When Ga4NPAs2 (space group C2) is calculated with PET-OMAD-S (machine-learned potential), the average volume per atom is 18.7 A^3/atom.